Computed values

r2SCAN+rVV10//rev-vdW-DF2 run on (CH3)2NNH2* dissociating to N(CH3)2* + NH2* on Rh(111) carrying 1.9 preadsorbed (Cp) per square nanometre, 1.57 nm² of surface per periodic cell (remark: the same calculation in rev-vdW-DF2 missed its lab check on clean surfaces' barriers; any barrier to entering the layer is left out; the slab's lower magnetic state isn't used) finished: transition-state energy relative to the gas-phase reactant = -1.12 eV
optB88-vdW//rev-vdW-DF2 run on the reaction HCOOH* → CHOH* + O* on Mo(321) precovered with 3.6 N(CH3)2 per nm², 1.11 nm² cell (remark: the same calculation in rev-vdW-DF2 missed its lab check on clean surfaces' barriers; any barrier to entering the layer is left out) finished: transition-state energy relative to the gas-phase reactant = -1.06 eV
HISS run on O_i near the a-Al2O3/a-InGaZn4O7 interface, 0.3 Å into the amorphous Al2O3 from interface 2, bonded to 3 Al at charge 0, bonded to 3 Al at charge -2, Fermi level at the VBM of amorphous InGaZn4O7, against O2 molecules (remark: one site in one model; the defect moves or rebonds away from this site; not converged with the cell's size; not checked against measurements) finished: ΔHf (q = -1) = 3.10 eV, ΔHf (q = -2) = 5.02 eV
DD-PBE0 on HSE06 geometries run on m-HfO2, H–Nb complex (H(i)–Nb(Hf)), charge +1, spin 1/2, about C1 symmetry, nucleus: Nb with 7 O at 2.05 to 2.20 Å and 1 H at 2.33 Å, part of the defect and with the most spin (remark: transition-metal guests' couplings missed their lab check; much of the isotropic part may be the PAW potential's error; the PAW potential put a test molecule's isotropic part far off; the orbital term is left out, and may be large) finished: ⁹³Nb Fermi contact hyperfine coupling a_iso = -254 MHz
RPBE//r2SCAN+rVV10 run on dimerized Si(100)-(2×1) with one terminal Si-H bond per dimer atom, etch step (*Si)SiBr3 → *SiBr + SiBr2(g) (SiBr2 leaving; once the site has reacted with 2 HBr), computational cell spanning 1.18 nm² in the surface plane (remark: r2SCAN+rVV10 missed its lab check on barriers; the saddle may be that of another motion) finished: E_act = 1.25 eV
LAK on r2SCAN geometries run on amorphous InGaZnO4 generated with a cooling rate of 270 K/ps, Zn atom (bonded to 3 O; to 5 O without the defect; 2.27 Å from the defect) at an O vacancy with one H 4.0 Å away (charge +1; as H on metal; the missing O was bonded to 1 In and 2 Zn; the metals nearest to the vacant site are Zn at 1.8 Å, In at 2.2 Å, Zn at 2.3 Å, In at 2.8 Å and Ga at 3.1 Å) (remark: such values missed their lab check; a learned potential made the glass; includes a lasting rearrangement of the glass) finished: nuclear quadrupole coupling constant C_Q of ⁶⁷Zn = 49.0 MHz
DFT (r2SCAN) run on NTa (P-6m2, #187), brittle cleavage along a (10-10) sheet of Si solutes occupying Ta lattice sites, WC-type crystal split between planes 1.70 Å apart, Si at 2.95 per nm² (1 per 4 primitive cells of the plane), no net charge, one half N-terminated and the other Ta-terminated, Si found on the Ta-terminated half after relaxation (remark: r2SCAN probably overstates the clean faces' magnetism) finished: Bader charge on Si = 1.77 e, shortest Si-N interatomic distance = 2.022 Å, vertical position of Si with respect to the outermost host atom (positive outward) = -0.51 Å
r2SCAN with semicore states run on amorphous oxide of Ga and Zn in the atomic ratio 2:1, Ga atom (bonded to 4 O at 1.81 to 1.87 Å) (the 4th highest in coupling of 4 such), defect-free, melt-quenched sample 6 (remark: such values missed their lab check; a learned potential made the glass) finished: nuclear quadrupole coupling constant C_Q of ⁷¹Ga = -16.4 MHz